[PET-OMat-S (machine-learned potential)] trigonal Mn2Co3Ga in No. 164, Co_{Ga}^0 defect, 36-atom cell, from the pure elements: formation enthalpy = 1.21 eV
[r2SCAN meta-GGA] orthorhombic SnSi13 in No. 44: unit cell dimension a = 3.901 Å, unit cell dimension b = 27.34 Å, unit cell dimension c = 5.522 Å
[DFT (PBEsol)] L10 VRh: DOS near EF (about ±0.4 eV) = 1.083 states/eV per atom
[HSE06 hybrid DFT] TiFe2Al5 in I4/mmm, Ge substituting for Al (13-fold site), 1 in 20 (remark: doubtful: the cells may differ in a second way, such as a distortion that only some of them made, so their differences needn't come from the stated change): energy of substitution = 0.55 eV
[DFT (PBEsol)] orthorhombic K2LiInAs2 in No. 64, (110)-oriented surface, 14.8 Å film: surface energy per unit area = 0.51 J/m^2
[DFT (PBEsol)] TiS2, Bi_{Ti} defect in a sheet, 1 in 12: electron work function = 6.10 eV
[HSE06 hybrid DFT] monoclinic Pb6STe4Se in No. 8: mixing enthalpy with respect to C2/m Pb6STe5 and C2/m Pb6SSe5 = 3.729 meV per atom
[EAM (force field)] tetragonal W6Mo in No. 139, (101)-oriented surface, 9.4 Å film: surface energy per unit area = 2.97 J/m^2